The O_N–Li_Al pair in AlN (charge 0, spin 1/2, about Cs symmetry, nucleus: N with 4 Al at 1.89 to 1.91 Å, 2.89 Å from the atom with the most spin, mean of 2 alike) was studied in DD-PBE0 on HSE06 geometries, where its isotropic part of the nitrogen-14 hyperfine tensor equals 3.38 MHz, its ¹⁴N anisotropic hyperfine constant b (A∥ = a + 2b) equals 2.53 MHz, its ¹⁴N NQCC equals 0.22 MHz and its integrated spin magnetization in the atom's Voronoi volume equals 0.044 electrons.